DFT results

* CoGa2 (space group I4/mmm): r2SCAN ρ × λ (worst axis) 37.2 ×10⁻¹⁶ Ω m²
* tetragonal Pd2AlBi (space group P4/mmm, #123): r2SCAN ρ × λ (worst axis) 14.3 ×10⁻¹⁶ Ω m²